With PET-MAD-S 1.6 (machine-learned potential), we obtain for RbLiHfF6 (P312, trigonal) an average volume per atom of 17 A^3/atom.
Calculations on Ti3S2O4 (C2/m, monoclinic) with rVV10 yield an average volume per atom of 16 A^3/atom.
With GGA-PBEsol, we obtain for TiTaMo2 (Pmmm, orthorhombic) an average volume per atom of 16 A^3/atom.
Calculations on BiSb3Te6 (Cm) with DFT-LDA yield an average volume per atom of 32 A^3/atom.
Calculations on Mo4SnPN2 (P-6m2, hexagonal) with r²SCAN+SOC yield an average volume per atom of 14 A^3/atom.
With MACE-MPA-0 (machine-learned potential), we obtain for PtNi3O6 (R3, rhombohedral) an average volume per atom of 10 A^3/atom.
Calculations on ordered Ta0.5Nb0.5Bi (Pmm2, orthorhombic) with HSE yield an average volume per atom of 22 A^3/atom.
With optB88-vdW, we obtain for Ag2CdSiSe3Te (Cm, monoclinic) an average volume per atom of 28 A^3/atom.
With r²SCAN, we obtain for In3Au4Sn (Im-3m, cubic) an average volume per atom of 21 A^3/atom.
Calculations on Si3C (R3m, rhombohedral) (under 5 GPa) with DFT-LDA yield an average volume per atom of 14 A^3/atom.
With MS0, we obtain for antiperovskite Sc3SnC an average volume per atom of 19 A^3/atom.
With MACE-MPA-0 (machine-learned potential), we obtain for Cs2SrMgBr6 (Fm-3m, cubic) an average volume per atom of 37 A^3/atom.